Relaxed structures from a DFT study of Si on Ga's site at the Sb core of the 30° Shockley partial in GaSb (F-43m)

They can include metastable forms and reference structures, such as a clean host or a free molecule. Learned potentials proposed many of the starting structures, and made any amorphous part.

The defect in the dipole's cell (Ga287Sb288Si, charge -1), relaxed in r2SCAN:
576
Lattice="23.1983 -21.2788 1.0439 21.9976 21.2788 -0.9209 0 0 17.3492" pbc="T T T"
Sb 13.52 10.181 -0.39
Ga 31.098 11.049 -0.312
Sb 18.605 6.633 -0.19
Sb 26.136 6.63 -0.162
Ga 21.113 7.51 -0.156
Ga 28.632 7.511 -0.222
Sb 21.087 10.166 -0.171
Sb 28.601 10.171 -0.226
Ga 23.591 11.046 -0.167
Ga 16.043 11.056 -0.244
Sb 16.074 13.72 -0.218
Ga 26.092 14.592 -0.162
Sb 23.715 3.087 -0.07
Ga 18.673 3.978 -0.109
Ga 26.207 3.975 -0.102
Sb 23.596 13.702 -0.13
Ga 18.595 14.599 -0.141
Sb 26.114 17.245 -0.081
Sb 18.659 17.257 -0.051
Ga 21.178 18.156 -0.023
Sb 21.346 -0.449 0.08
Ga 16.46 0.442 0.075
Ga 23.835 0.434 0.056
Sb 19.01 -3.986 0.235
Sb 14.012 -0.495 0.173
Ga 14.067 -3.155 0.321
Ga 29.068 -3.098 0.26
Sb 34.231 -3.876 0.429
Si 11.602 -6.791 0.513
Ga 34.213 -6.561 0.533
Sb 11.615 -4.217 0.519
Sb 9.107 -7.573 0.637
Ga 6.596 -3.124 0.78
Ga 36.773 -3.038 0.935
Sb 6.647 -0.455 0.937
Ga 4.208 0.481 1.044
Sb 44.594 -0.458 1.178
Ga 42.119 0.447 1.243
Sb 4.558 3.119 1.283
Ga 7.117 3.976 1.348
Sb 36.937 -0.39 1.406
Sb 7.181 6.64 1.465
Ga 37.313 4.054 1.621
Sb 37.354 6.694 1.661
Ga 9.718 7.5 1.682
Sb 12.366 3.033 1.839
Sb 34.829 3.218 1.824
Ga 32.359 7.549 1.8
Sb 32.336 10.191 1.838
Ga 12.257 11.099 1.752
Sb 14.81 6.631 1.867
Sb 29.884 6.632 1.937
Sb 17.313 10.175 1.937
Sb 10.373 -0.69 2.021
Ga 14.866 3.97 1.973
Ga 29.947 3.975 2.003
Sb 22.376 6.625 2.02
Ga 17.327 7.515 1.964
Ga 24.876 7.504 2.009
Sb 24.844 10.158 1.996
Ga 27.341 11.036 1.955
Ga 19.826 11.054 1.995
Sb 19.843 13.712 2.03
Sb 27.345 13.686 1.976
Ga 22.352 14.598 2.05
Sb 32.521 -0.437 2.123
Sb 19.949 3.092 2.081
Sb 27.464 3.086 2.067
Ga 22.448 3.972 2.088
Sb 22.399 17.255 2.139
Ga 24.902 18.156 2.118
Sb 25.135 -0.456 2.213
Ga 27.626 0.432 2.166
Ga 22.758 -17.267 2.337
Sb 17.616 -0.446 2.304
Ga 12.741 0.435 2.295
Ga 20.104 0.445 2.252
Sb 20.257 -18.167 2.376
Sb 22.831 -14.612 2.423
Ga 25.343 -13.727 2.431
Ga 22.835 -6.64 2.44
Sb 22.775 -3.988 2.373
Ga 17.767 -3.094 2.406
Ga 25.277 -3.108 2.374
Ga 17.848 -13.712 2.494
Sb 17.857 -11.062 2.525
Sb 25.369 -11.07 2.464
Ga 20.356 -10.177 2.471
Ga 27.886 -10.19 2.51
Sb 20.332 -7.525 2.46
Sb 27.879 -7.531 2.487
Ga 15.328 -6.644 2.526
Sb 15.282 -4.001 2.507
Sb 30.355 -3.98 2.471
Ga 32.864 -3.054 2.528
Ga 12.835 -10.234 2.641
Ga 30.395 -6.639 2.569
Sb 32.944 -11.098 2.674
Sb 12.82 -7.565 2.673
Sb 35.48 -7.5 2.736
Ga 10.318 -3.269 2.657
Ga 34.81 0.704 2.657
Ga 7.836 -6.697 2.853
Sb 7.825 -4.064 2.898
Ga 38.012 -6.651 2.983
Ga 8.104 0.446 3
Sb 38.068 -3.99 3.075
Ga 40.613 -3.124 3.173
Sb 3.046 -0.458 3.218
Ga 0.572 0.456 3.283
Sb 40.889 -0.469 3.398
Ga 38.422 0.395 3.503
Sb 8.428 3.064 3.504
Sb 38.534 3.087 3.732
Ga 36.104 7.571 3.841
Ga 10.995 3.879 3.934
Sb 10.994 6.572 3.882
Sb 13.52 10.18 3.948
Ga 33.624 4.167 3.985
Sb 33.588 6.776 3.982
Ga 13.512 7.501 4.01
Ga 31.086 11.046 4.033
Sb 18.6 6.63 4.149
Ga 28.632 7.512 4.113
Sb 28.594 10.164 4.113
Ga 16.04 11.062 4.094
Sb 16.063 13.729 4.124
Sb 16.157 3.093 4.185
Sb 31.208 3.09 4.154
Ga 18.67 3.974 4.232
Ga 26.206 3.967 4.233
Sb 26.14 6.622 4.173
Ga 21.11 7.51 4.182
Sb 21.089 10.167 4.164
Ga 23.594 11.05 4.17
Sb 23.612 13.708 4.2
Ga 18.585 14.6 4.203
Ga 26.117 14.597 4.17
Ga 31.277 0.407 4.302
Sb 23.717 3.085 4.264
Sb 18.64 17.258 4.301
Sb 26.151 17.255 4.253
Ga 21.156 18.155 4.323
Sb 21.398 -0.451 4.404
Sb 28.807 -0.456 4.388
Ga 23.884 0.435 4.377
Ga 16.3 0.451 4.445
Sb 23.989 -18.161 4.497
Ga 26.511 -17.264 4.507
Ga 21.515 -3.102 4.534
Ga 19.016 -17.272 4.565
Sb 19.081 -14.615 4.643
Sb 26.593 -14.608 4.602
Ga 21.581 -13.725 4.601
Sb 21.599 -11.068 4.636
Ga 24.107 -10.185 4.631
Sb 24.089 -7.529 4.617
Ga 26.602 -6.652 4.642
Ga 19.067 -6.641 4.623
Sb 19.022 -3.99 4.571
Sb 26.546 -3.998 4.565
Ga 29.052 -3.102 4.605
Sb 13.802 -0.476 4.57
Ga 29.12 -13.731 4.668
Sb 29.158 -11.066 4.691
Ga 16.606 -10.183 4.702
Sb 16.567 -7.536 4.693
Ga 14.019 -3.115 4.674
Sb 14.112 -11.066 4.79
Ga 31.684 -10.179 4.817
Sb 31.7 -7.502 4.761
Sb 34.25 -3.879 4.763
Ga 11.523 -6.631 4.865
Ga 34.221 -6.564 4.867
Sb 11.53 -3.972 4.886
Sb 9.067 -7.585 4.994
Ga 6.655 -3.134 5.12
Sb 6.909 -0.475 5.217
Ga 34.9 0.698 5.171
Ga 36.816 -3.081 5.251
Ga 4.409 0.457 5.335
Sb 44.507 -0.457 5.551
Ga 42.029 0.45 5.632
Sb 4.584 3.111 5.611
Sb 37.185 -0.46 5.689
Ga 7.127 3.974 5.67
Sb 7.191 6.64 5.79
Ga 37.338 4.068 5.913
Sb 37.357 6.709 5.988
Ga 9.725 7.5 6.014
Sb 34.873 3.198 6.073
Ga 12.257 11.1 6.089
Sb 12.327 3.028 6.194
Sb 14.8 6.622 6.21
Ga 32.349 7.569 6.185
Sb 32.338 10.206 6.192
Ga 14.846 3.956 6.32
Ga 29.937 3.98 6.302
Sb 29.878 6.636 6.276
Ga 17.32 7.51 6.302
Ga 24.876 7.501 6.341
Sb 17.312 10.171 6.271
Sb 24.839 10.154 6.333
Ga 19.827 11.05 6.331
Ga 27.335 11.031 6.295
Sb 27.323 13.68 6.332
Sb 32.746 -0.379 6.402
Sb 19.954 3.092 6.416
Sb 27.457 3.086 6.408
Ga 22.452 3.971 6.424
Sb 22.377 6.624 6.355
Sb 19.851 13.708 6.361
Ga 22.36 14.598 6.379
Ga 24.913 18.161 6.441
Ga 20.129 0.444 6.548
Ga 27.577 0.432 6.55
Sb 22.41 17.254 6.465
Sb 17.649 -0.452 6.574
Sb 25.099 -0.46 6.58
Sb 20.24 -18.164 6.72
Ga 22.747 -17.265 6.679
Sb 22.769 -3.991 6.716
Ga 17.762 -3.102 6.731
Ga 25.27 -3.111 6.715
Sb 22.824 -14.609 6.763
Ga 17.852 -13.704 6.826
Ga 25.336 -13.719 6.771
Sb 25.369 -11.062 6.801
Ga 20.351 -10.174 6.81
Ga 27.888 -10.182 6.849
Sb 20.317 -7.522 6.798
Sb 27.888 -7.52 6.823
Ga 22.823 -6.643 6.779
Sb 15.283 -4.012 6.821
Sb 30.379 -3.957 6.801
Ga 32.893 -3.014 6.85
Ga 12.578 0.437 6.792
Sb 17.852 -11.056 6.863
Ga 15.321 -6.66 6.873
Ga 30.408 -6.622 6.902
Sb 32.945 -11.099 7.011
Ga 12.843 -10.222 6.967
Sb 12.84 -7.583 6.959
Sb 35.476 -7.499 7.078
Ga 7.809 -6.72 7.184
Ga 10.298 -3.244 7.16
Ga 38.004 -6.648 7.335
Sb 7.814 -4.084 7.268
Sb 38.047 -3.985 7.443
Ga 40.586 -3.112 7.524
Sb 3.101 -0.45 7.477
Ga 7.929 0.484 7.504
Ga 0.625 0.458 7.56
Sb 10.29 -0.656 7.766
Sb 40.763 -0.447 7.794
Ga 38.277 0.492 7.941
Sb 8.385 3.092 7.86
Sb 38.503 3.152 8.083
Sb 10.985 6.581 8.225
Ga 36.104 7.568 8.182
Ga 10.972 3.893 8.287
Ga 33.639 4.005 8.295
Sb 33.624 6.663 8.305
Ga 13.507 7.505 8.349
Sb 13.521 10.183 8.285
Sb 28.589 10.152 8.45
Ga 16.045 11.057 8.43
Ga 31.068 11.063 8.365
Ga 31.407 0.476 8.547
Sb 16.175 3.09 8.518
Sb 31.174 3.119 8.48
Sb 18.606 6.637 8.485
Sb 26.128 6.621 8.513
Ga 21.115 7.512 8.518
Ga 28.621 7.5 8.453
Sb 21.087 10.168 8.503
Ga 23.591 11.047 8.508
Sb 16.077 13.721 8.456
Sb 23.592 13.703 8.545
Ga 18.599 14.6 8.534
Ga 26.087 14.592 8.513
Sb 23.712 3.082 8.605
Ga 18.676 3.984 8.565
Ga 26.202 3.968 8.572
Sb 26.117 17.245 8.594
Sb 18.659 17.258 8.624
Sb 28.915 -0.448 8.686
Ga 23.833 0.43 8.731
Ga 16.464 0.454 8.749
Ga 21.178 18.156 8.652
Sb 24 -18.161 8.825
Ga 26.52 -17.264 8.833
Sb 14.021 -0.479 8.849
Sb 21.345 -0.452 8.755
Ga 19.011 -17.266 8.911
Sb 26.598 -14.608 8.929
Ga 21.576 -13.722 8.942
Sb 19.007 -3.988 8.91
Sb 26.556 -3.989 8.899
Ga 21.501 -3.102 8.873
Ga 29.068 -3.099 8.935
Sb 19.074 -14.608 8.983
Ga 29.126 -13.739 8.999
Sb 21.599 -11.065 8.973
Sb 29.159 -11.071 9.026
Ga 16.592 -10.185 9.043
Ga 24.108 -10.182 8.969
Sb 16.566 -7.535 9.041
Sb 24.091 -7.526 8.952
Ga 19.061 -6.64 8.971
Ga 26.605 -6.646 8.976
Ga 14.041 -3.135 8.997
Sb 14.094 -11.061 9.136
Sb 31.695 -7.501 9.099
Sb 34.231 -3.875 9.104
Ga 31.683 -10.179 9.153
Ga 11.603 -6.816 9.185
Ga 34.213 -6.561 9.208
Sb 11.629 -4.206 9.194
Sb 9.078 -7.585 9.318
Ga 6.601 -3.125 9.454
Ga 36.774 -3.037 9.609
Sb 6.644 -0.453 9.612
Ga 4.207 0.481 9.718
Sb 44.594 -0.458 9.853
Ga 42.119 0.448 9.918
Sb 4.555 3.12 9.957
Ga 7.109 3.986 10.024
Sb 36.938 -0.389 10.08
Sb 7.179 6.647 10.139
Ga 37.31 4.063 10.297
Sb 37.347 6.705 10.338
Ga 9.717 7.504 10.358
Ga 12.258 11.101 10.427
Sb 12.366 3.044 10.516
Sb 34.829 3.219 10.498
Sb 14.812 6.636 10.543
Ga 32.356 7.558 10.472
Sb 32.339 10.198 10.5
Ga 14.866 3.976 10.648
Sb 29.884 6.631 10.61
Ga 17.328 7.518 10.639
Sb 17.314 10.178 10.613
Ga 27.336 11.036 10.625
Sb 10.365 -0.663 10.693
Sb 27.464 3.085 10.742
Ga 29.947 3.975 10.677
Sb 22.374 6.624 10.695
Ga 24.873 7.503 10.683
Sb 24.84 10.156 10.672
Ga 19.828 11.055 10.671
Sb 19.846 13.714 10.707
Sb 27.329 13.686 10.659
Ga 22.355 14.599 10.728
Sb 32.521 -0.436 10.797
Ga 27.625 0.431 10.84
Sb 19.948 3.092 10.755
Ga 22.447 3.971 10.762
Sb 22.4 17.255 10.814
Ga 24.903 18.155 10.79
Sb 25.134 -0.457 10.888
Ga 20.103 0.444 10.926
Sb 20.256 -18.166 11.049
Ga 22.758 -17.266 11.011
Sb 22.773 -3.989 11.047
Ga 25.276 -3.109 11.049
Sb 17.616 -0.447 10.976
Ga 12.738 0.446 10.964
Sb 22.83 -14.611 11.096
Ga 25.342 -13.726 11.105
Sb 25.368 -11.069 11.138
Ga 20.35 -10.175 11.147
Sb 20.321 -7.523 11.137
Ga 22.827 -6.642 11.116
Sb 30.355 -3.979 11.145
Ga 17.759 -3.097 11.079
Ga 17.844 -13.707 11.17
Sb 17.85 -11.058 11.199
Ga 27.885 -10.191 11.185
Sb 27.878 -7.531 11.16
Ga 15.314 -6.656 11.221
Ga 30.395 -6.639 11.243
Sb 15.278 -4.007 11.169
Ga 32.864 -3.053 11.203
Sb 32.944 -11.095 11.348
Ga 12.842 -10.219 11.338
Ga 10.329 -3.249 11.293
Ga 34.81 0.705 11.331
Sb 12.835 -7.577 11.385
Sb 35.482 -7.498 11.41
Ga 7.817 -6.709 11.495
Sb 7.839 -4.07 11.564
Ga 38.013 -6.651 11.657
Sb 38.069 -3.989 11.749
Ga 8.1 0.462 11.669
Ga 40.614 -3.124 11.847
Sb 3.047 -0.458 11.893
Ga 0.572 0.456 11.958
Sb 40.889 -0.468 12.072
Ga 38.423 0.396 12.176
Sb 8.421 3.076 12.177
Sb 38.535 3.088 12.404
Ga 36.103 7.571 12.531
Ga 10.99 3.884 12.611
Sb 10.994 6.575 12.557
Sb 13.52 10.182 12.623
Ga 33.624 4.167 12.659
Sb 33.588 6.775 12.653
Ga 13.512 7.503 12.685
Ga 31.085 11.046 12.691
Sb 31.208 3.09 12.829
Sb 18.6 6.631 12.824
Sb 26.139 6.622 12.847
Ga 28.631 7.512 12.785
Sb 21.089 10.167 12.84
Sb 28.593 10.163 12.783
Ga 16.04 11.064 12.77
Ga 23.594 11.051 12.845
Sb 16.064 13.731 12.799
Sb 16.156 3.094 12.86
Sb 23.716 3.085 12.939
Ga 18.669 3.974 12.906
Ga 26.205 3.967 12.907
Ga 21.11 7.51 12.857
Sb 23.614 13.708 12.883
Ga 18.586 14.6 12.879
Ga 26.118 14.598 12.853
Sb 26.153 17.256 12.927
Ga 31.277 0.407 12.977
Sb 18.64 17.258 12.976
Ga 21.156 18.155 12.997
Sb 21.398 -0.452 13.079
Sb 28.807 -0.457 13.063
Ga 23.884 0.435 13.052
Ga 16.3 0.452 13.114
Sb 23.988 -18.162 13.171
Ga 19.016 -17.272 13.239
Ga 26.51 -17.264 13.181
Sb 19.022 -3.991 13.242
Sb 26.546 -3.998 13.239
Ga 21.515 -3.103 13.208
Sb 13.803 -0.475 13.236
Sb 19.082 -14.615 13.316
Sb 26.593 -14.608 13.276
Ga 21.582 -13.725 13.276
Ga 29.119 -13.73 13.345
Sb 21.599 -11.068 13.309
Ga 24.107 -10.185 13.305
Sb 24.09 -7.53 13.289
Ga 26.602 -6.653 13.316
Ga 19.068 -6.641 13.312
Ga 14.019 -3.115 13.331
Ga 29.052 -3.102 13.279
Sb 29.158 -11.065 13.366
Ga 16.605 -10.182 13.382
Sb 16.567 -7.535 13.381
Sb 31.7 -7.502 13.434
Sb 34.25 -3.879 13.437
Sb 14.111 -11.066 13.481
Ga 31.684 -10.178 13.492
Ga 11.521 -6.631 13.528
Ga 34.222 -6.563 13.541
Sb 11.528 -3.971 13.535
Sb 9.065 -7.585 13.643
Ga 6.657 -3.135 13.771
Ga 34.899 0.697 13.845
Ga 36.816 -3.081 13.925
Sb 6.912 -0.476 13.884
Ga 4.412 0.456 14.01
Sb 44.507 -0.457 14.226
Ga 42.029 0.449 14.307
Sb 4.583 3.111 14.286
Ga 7.127 3.973 14.347
Sb 37.185 -0.46 14.362
Sb 7.191 6.639 14.467
Ga 37.341 4.059 14.589
Sb 34.873 3.197 14.746
Sb 37.364 6.698 14.665
Ga 9.725 7.5 14.69
Ga 12.257 11.1 14.764
Sb 12.327 3.022 14.865
Sb 14.8 6.62 14.885
Sb 29.876 6.636 14.949
Ga 32.35 7.558 14.857
Sb 17.312 10.171 14.946
Sb 32.332 10.196 14.853
Ga 14.844 3.953 14.996
Ga 29.937 3.979 14.977
Sb 22.378 6.625 15.03
Ga 17.318 7.509 14.977
Ga 24.878 7.502 15.016
Sb 24.842 10.156 15.009
Ga 19.826 11.049 15.007
Ga 27.339 11.03 14.965
Sb 19.849 13.708 15.038
Sb 27.34 13.679 15.015
Sb 32.746 -0.38 15.077
Sb 19.954 3.092 15.09
Sb 27.456 3.086 15.083
Ga 22.452 3.972 15.099
Ga 22.357 14.598 15.057
Sb 22.411 17.255 15.14
Ga 24.913 18.162 15.113
Sb 17.648 -0.451 15.246
Ga 20.13 0.445 15.223
Ga 27.577 0.432 15.225
Sb 25.1 -0.459 15.255
Sb 20.241 -18.165 15.393
Ga 22.748 -17.266 15.353
Sb 22.825 -14.61 15.436
Ga 25.337 -13.719 15.445
Sb 22.77 -3.99 15.39
Ga 17.771 -3.099 15.403
Ga 25.272 -3.11 15.39
Ga 17.856 -13.708 15.501
Sb 17.859 -11.06 15.536
Sb 25.37 -11.062 15.475
Ga 20.357 -10.176 15.486
Ga 27.889 -10.182 15.525
Sb 20.33 -7.524 15.475
Sb 27.89 -7.52 15.497
Ga 22.833 -6.643 15.455
Sb 15.287 -4.006 15.482
Sb 30.379 -3.958 15.476
Ga 32.894 -3.015 15.524
Ga 12.578 0.428 15.458
Ga 15.333 -6.647 15.569
Ga 30.409 -6.623 15.576
Sb 32.945 -11.099 15.686
Ga 12.834 -10.236 15.664
Sb 12.818 -7.57 15.67
Sb 35.475 -7.499 15.753
Ga 7.828 -6.708 15.826
Ga 10.286 -3.264 15.796
Sb 7.801 -4.078 15.936
Ga 38.003 -6.648 16.009
Sb 38.047 -3.984 16.118
Ga 40.587 -3.113 16.199
Sb 3.104 -0.45 16.152
Ga 0.626 0.458 16.235
Ga 7.937 0.467 16.174
Sb 10.3 -0.682 16.441
Sb 40.765 -0.449 16.469
Sb 8.391 3.079 16.531
Ga 38.278 0.486 16.616
Sb 38.506 3.144 16.757
Sb 10.986 6.576 16.899
Ga 36.109 7.551 16.856
Ga 10.974 3.888 16.958
Ga 33.64 4.001 16.969
Sb 33.624 6.659 16.979
Ga 13.506 7.503 17.023
Ga 31.407 0.475 17.222
Sb 16.171 3.08 17.192
Sb 31.174 3.118 17.154
Sb 28.915 -0.448 17.36
Sb 24.001 -18.161 17.5
Ga 26.521 -17.265 17.508
Ga 21.506 -3.099 17.547
Ga 19.013 -17.269 17.585
Sb 26.598 -14.609 17.605
Ga 21.58 -13.725 17.616
Sb 21.604 -11.068 17.648
Ga 24.112 -10.183 17.644
Sb 24.098 -7.526 17.627
Ga 19.077 -6.637 17.644
Sb 26.557 -3.988 17.574
Sb 19.078 -14.612 17.658
Ga 29.127 -13.74 17.675
Sb 29.159 -11.072 17.702
Ga 16.604 -10.193 17.717
Sb 16.583 -7.541 17.715
Ga 26.611 -6.645 17.651
Sb 14.106 -11.076 17.81
Ga 31.683 -10.18 17.828
Sb 31.694 -7.502 17.774
